Calculated properties

compound; case; theory; remark; standard Gibbs energy change (ΔG°, 25 °C) [kJ mol⁻¹]
the aqueous conversion of [TaO(H2SiO4)(OH)3(H2O)]²⁻ (distorted octahedral, singlet, ligand bound by 1 O, protonated at O ×2) to [TaO(H2SiO4)(OH)3]²⁻ (octahedral, singlet, ligand bound by 2 O, protonated at O ×2); "balanced by liquid water; ligand, in any protonation state: silicate"; ωB97M-V/SMD//B3LYP-D4 with no outer waters; not checked against measurements; 1.2
the aqueous conversion of [WO2(C6H5O)(OH)2]⁻ (trigonal bipyramidal, singlet, ligand bound by 1 phenolic O) to [WO2(C6H5O)(OH)2(H2O)]⁻ (octahedral, singlet, ligand bound by 1 phenolic O); "balanced by liquid water; ligand, in any protonation state: phenolate"; ωB97M-V/SMD//B3LYP-D4 with 12 explicit outer waters and a learned potential's vibrations; "not checked against measurements; unsure by about 10 kJ/mol"; 13.0
aqueous conversion of [Co(C3H3O4)(H2O)5]²⁺ (octahedral, singlet, ligand bound by 1 carboxyl O, protonated at carboxyl O) to [Co(C3H4O4)(OH)(H2O)4]²⁺ (octahedral, quintet, ligand bound by 1 carboxyl O, protonated at carboxyl O ×2); "balanced by liquid water; ligand, in any protonation state: malonate"; PBE0-D3(BJ)/SMD//B3LYP-D4 with no outer waters; not checked against measurements; 3.0
aqueous conversion of [Zr(C2O4)2(OH)(H2O)3]⁻ (dodecahedral, singlet, ligand bound by 4 carboxyl O) to [Zr(C2O4)2(OH)(H2O)2]⁻ (pentagonal bipyramidal, singlet, ligand bound by 4 carboxyl O); "balanced by liquid water; ligand, in any protonation state: oxalate"; LC-ωPBE-D3(BJ)/SMD//B3LYP-D4 with no outer waters; not checked against measurements; -20.2
aqueous conversion of [TiF3(OH)(H2O)2]⁻ (octahedral, doublet) to [TiF3(OH)(H2O)]⁻ (trigonal bipyramidal, doublet); H₂O(l) used to balance the equation; LC-ωPBE-D3(BJ)/SMD//B3LYP-D4 with no outer waters; not checked against measurements; 1.7
aqueous conversion of [Y(C2O4)(OH)(H2O)5] (dodecahedral, singlet, ligand bound by 2 carboxyl O) to [Y(C2O4)(OH)(H2O)4] (pentagonal bipyramidal, singlet, ligand bound by 2 carboxyl O); "balanced by liquid water; ligand, in any protonation state: oxalate"; ωB97M-V/SMD//B3LYP-D4 with no outer waters; not checked against measurements; -7.9
aqueous conversion of [Mn(CH2N5)(OH)(H2O)4] (distorted octahedral, sextet, ligand bound by 1 ring N) to [Mn(CH2N5)(OH)(H2O)3] (trigonal bipyramidal, sextet, ligand bound by 1 ring N); "balanced by liquid water; ligand, in any protonation state: 5-aminotetrazolate"; r²SCAN-D4/SMD//B3LYP-D4 with no outer waters; not checked against measurements; -7.6
aqueous conversion of [Ce(C2O4)3(H2O)2]³⁻ (distorted dodecahedral, doublet, ligand bound by 6 carboxyl O) to [Ce(C2O4)3(H2O)3]³⁻ (capped square antiprismatic, doublet, ligand bound by 6 carboxyl O); "balanced by liquid water; ligand, in any protonation state: oxalate"; LC-ωPBE-D3(BJ)/SMD//B3LYP-D4 with no outer waters; not checked against measurements; 22.2
aqueous conversion of [Y(C6H6O7)(H2O)5]⁺ (square antiprismatic, singlet, ligand bound by 1 alcohol OH and 2 carboxyl O, protonated at carboxyl O and coordinated alcohol O) to [Y(C6H6O7)(H2O)6]⁺ (square antiprismatic, singlet, ligand bound by 2 carboxyl O, protonated at alcohol O and carboxyl O); "balanced by liquid water; ligand, in any protonation state: citrate"; PBE0-D3(BJ)/SMD//B3LYP-D4 with no outer waters; not checked against measurements; 9.0
aqueous conversion of [TaOF2(OH)2(H2O)]⁻ (distorted octahedral, singlet) to [TaF2(OH)4]⁻ (octahedral, singlet); H₂O(l) used to balance the equation; r²SCAN-D4/SMD//B3LYP-D4 with no outer waters; not checked against measurements; -0.4
aqueous conversion of [ReO3(C3H3O4)(H2O)2] (distorted octahedral, singlet, ligand bound by 1 carboxyl O, protonated at carboxyl O) to [ReO3(C3H3O4)(H2O)] (octahedral, singlet, ligand bound by 2 carboxyl O, protonated at carboxyl O); "balanced by liquid water; ligand, in any protonation state: malonate"; r²SCAN-D4/SMD//B3LYP-D4 with no outer waters; not checked against measurements; -0.8
aqueous conversion of [CuBr2(H2O)3] (square pyramidal, doublet) to [CuBr2(H2O)3] (trigonal bipyramidal, doublet); -; ωB97M-V/SMD//B3LYP-D4 with 12 explicit outer waters and a learned potential's vibrations; "not checked against measurements; unsure by about 10 kJ/mol"; 7.0
aqueous conversion of [Co(C2H4NO2)3]⁻ (octahedral, quartet, ligand bound by 3 amine N and 3 carboxyl O) to [Co(C2H4NO2)3(H2O)]⁻ (octahedral, quartet, ligand bound by 3 amine N and 2 carboxyl O); "balanced by liquid water; ligand, in any protonation state: glycinate"; PBE0-D3(BJ)/SMD//B3LYP-D4 with no outer waters; not checked against measurements; 25.6
aqueous conversion of [Cu(C3H4N2)2(OH)(H2O)2]⁺ (square pyramidal, doublet, ligand bound by 2 ring N, protonated at ring N ×2) to [Cu(C3H3N2)(C3H4N2)(H2O)3]⁺ (square pyramidal, doublet, ligand bound by 2 ring N, protonated at ring N); "balanced by liquid water; ligand, in any protonation state: pyrazole"; ωB97M-V/SMD//B3LYP-D4 with 12 explicit outer waters and a learned potential's vibrations; "not checked against measurements; unsure by about 10 kJ/mol"; 8.0
aqueous conversion of [Ce(C2H5O7P2)(H2O)6] (dodecahedral, doublet, ligand bound by 2 phosphoryl O, protonated at alcohol O and phosphoryl O) to [Ce(C2H5O7P2)(H2O)5] (capped trigonal prismatic, doublet, ligand bound by 2 phosphoryl O, protonated at alcohol O and phosphoryl O); "balanced by liquid water; ligand, in any protonation state: 1-hydroxyethane-1,1-diphosphonate"; PBE0-D3(BJ)/SMD//B3LYP-D4 with no outer waters; not checked against measurements; -2.5
the aqueous conversion of [Sr(C2HO4)(H2O)6]⁺ (dodecahedral, singlet, ligand bound by 2 carboxyl O, protonated at carboxyl O) to [Sr(C2HO4)(H2O)7]⁺ (dodecahedral, singlet, ligand bound by 1 carboxyl O, protonated at carboxyl O); "balanced by liquid water; ligand, in any protonation state: oxalate"; LC-ωPBE-D3(BJ)/SMD//B3LYP-D4 with no outer waters; not checked against measurements; 20.7